Simulation summary

| Compound | Symmetry | Theory | Calculated band gap [eV] |
|---|---|---|---|
| Cs2KCoC6N6 | Fm-3m | rSCAN | 4.91 |